First-principles data

Compound & Symmetry & Functional & Remark & Result \\
\hline
(210)-oriented Sc$_5$Te$_4$ surface & I4/m, no. 87 & r2SCAN+rVV10 & - & surface energy 0.61 J/m2 \\
iron titanium trioxide & P-1, no. 2 & HSE06 & with a line 93% as strong at 528 cm⁻¹ & frequency of the strongest infrared line in HSE06 277 cm⁻¹ \\
Zn$_3$Al$_2$Te$_6$ & C2, no. 5 & HSEsol & - & formation energy -0.57 eV/atom \\
CoCrO4 & Cmcm & HSE06 & with a line 68% as strong at 844 cm⁻¹ & frequency of the strongest Raman line in HSE06 1000 cm⁻¹ \\